Computed values

H-capped silicon (100)-(2×1) surface, one H on each atom of the dimers, reaction Si-H* + MoO2Br2 → Si-(MoO2Br2·H)*, in-plane cell area 1.18 nm² by r2SCAN+rVV10 → dTS(H–Mo) of the bond formed in the reaction 1.86 angstrom, dTS(O–Si) of the bond formed in the reaction 1.99 angstrom, Si–H separation at the saddle point for the bond that breaks 1.65 angstrom, lower limit of the transition-state imaginary frequency 86 cm^-1